Compound; Space group; Theory; Result
MgLaSb₂(0 0 1) surface; Pbcm; r2SCAN+rVV10; surface energy 0.8 J/m²
ordered Ga₀.₂Al₀.₈; R3̄m; DFT (r2SCAN); "ρ 3.63 g/cc; energy above the convex hull of competing phases 38 meV per atom; E_coh per atom 3.40 eV atom⁻¹; Fermi-level density of states 0.41 per eV per atom"